CSi7 (P3m1) (at 3 GPa) was studied in DFT (PBEsol), where its volume change equals -2.835 %.